Calculated properties

*SiCl2 → *SiCl + *Cl on NbSi2(10-12) (Si-terminated); optB88-vdW//rev-vdW-DF2 (remark: the same calculation in rev-vdW-DF2 missed its lab check); forward barrier Ea,fwd, referenced to the adsorbed reactant: 0.31 eV; ETS − E(gas-phase reactant): -1.71 eV
the reaction AlH(N(CH3)3)* → AlH* + N(CH3)3* on W(110); rev-vdW-DF2 (remark: this method missed its lab check); forward barrier Ea,fwd, referenced to the adsorbed reactant: 1.13 eV
surface reaction AlClI3_ads → AlI3_ads + Cl_ads on CoAl(110), Al/Co termination; RPBE//rev-vdW-DF2 (remark: a lower path, on which other bonds change too, may exist; the saddle is mainly another motion than the bond's breaking); forward barrier Ea,fwd, referenced to the adsorbed reactant: 0.51 eV
the reaction Al(CH3)3Cl* → Al(CH3)2Cl* + CH3* on Al/Sc-terminated Al3Sc(111); RPBE//rev-vdW-DF2 (remark: an adsorbate has partly split); forward barrier Ea,fwd, referenced to the adsorbed reactant: 0.58 eV
dissociation of adsorbed AlCl3 into adsorbed AlCl2 and Cl on Ir(111); r2SCAN+rVV10//rev-vdW-DF2 (remark: the same calculation in rev-vdW-DF2 missed its lab check); forward barrier Ea,fwd, referenced to the adsorbed reactant: 0.32 eV; ETS − E(gas-phase reactant): -2.15 eV
the reaction O2* → 2 O* on Sc/Si-terminated ScSi(010) (axes c < a < b); r2SCAN+rVV10//rev-vdW-DF2 (remark: the same calculation in rev-vdW-DF2 missed its lab check; the program warned about an electronic state; it probably has a faster way to split); forward barrier Ea,fwd, referenced to the adsorbed reactant: 0.35 eV; ETS − E(gas-phase reactant): -3.63 eV
*SiCl3F → *SiCl2F + *Cl on C54-TiSi2(111) (Si-terminated); r2SCAN+rVV10//rev-vdW-DF2 (remark: the same calculation in rev-vdW-DF2 missed its lab check); forward barrier Ea,fwd, referenced to the adsorbed reactant: 0.83 eV; ETS − E(gas-phase reactant): 0.46 eV
the reaction CH3NCH2CHN(CH2)CH3* → CH3N(CH2)CHCHNCH3* + H* on Co/Si-terminated CoSi(100); rev-vdW-DF2 (remark: this method missed its lab check); forward barrier Ea,fwd, referenced to the adsorbed reactant: 1.04 eV
decomposition of adsorbed CH3CCH2 to adsorbed CH2CCH2 and adsorbed H on the nitrogen-terminated (10-11) face of ε-TaN; r2SCAN+rVV10//rev-vdW-DF2 (remark: the same calculation in rev-vdW-DF2 missed its lab check); forward barrier Ea,fwd, referenced to the adsorbed reactant: 0.39 eV
the reaction MoHCp(CO)* → MoCp(CO)* + H* on Mo(110); RPBE//rev-vdW-DF2 (remark: the top lies below the separated reactants or products); forward barrier Ea,fwd, referenced to the adsorbed reactant: 0.39 eV
BH3* decomposition to BH2* and H* on the (0001) face of ruthenium carrying 2.5 acetylacetonate groups per square nanometer, 1.59 nm² cell, acac: acetylacetonate; rev-vdW-DF2 (remark: this method missed its lab check on clean surfaces' barriers; the top lies below the separated reactants or products); forward barrier Ea,fwd, referenced to the adsorbed reactant: 0.31 eV; reverse activation barrier from the separately adsorbed products: -0.04 eV
reaction Rh(Me-amd)* → Rh(CH3NC(CH3)NCH2)* + H* on Al/Rh-terminated RhAl(110), Me-amd: N,N'-dimethylacetamidinate; rev-vdW-DF2 (remark: this method missed its lab check; the barrier may be too low, as DFT didn't follow the whole path); forward barrier Ea,fwd, referenced to the adsorbed reactant: 0.67 eV
CH2NC(CH3)NCH2(ads) → CH2NC(CH3)NCH(ads) + H(ads) on Ni-terminated δ-Ni2Si(100) (axes b < a < c); r2SCAN+rVV10//rev-vdW-DF2 (remark: the same calculation in rev-vdW-DF2 missed its lab check); forward barrier Ea,fwd, referenced to the adsorbed reactant: 0.83 eV
the reaction O2* → 2 O* on Rh(111) precovered with 1.3 (Cp) per nm², 1.57 nm² cell; optB88-vdW//rev-vdW-DF2 (remark: the same calculation in rev-vdW-DF2 missed its lab check on clean surfaces' barriers); forward barrier Ea,fwd, referenced to the adsorbed reactant: 0.05 eV; reverse activation barrier from the separately adsorbed products: 2.64 eV
reaction Ti(N(CH3)2)3Cp(NH)* → Ti(N(CH3)2)2Cp(NH)* + N(CH3)2* on N/Ti-terminated TiN(100); r2SCAN+rVV10//rev-vdW-DF2 (remark: the same calculation in rev-vdW-DF2 missed its lab check); forward barrier Ea,fwd, referenced to the adsorbed reactant: 0.03 eV
the reaction Mo(OH)* → Mo* + OH* on Si-terminated Mo3Si(110); RPBE//rev-vdW-DF2; forward barrier Ea,fwd, referenced to the adsorbed reactant: 0.78 eV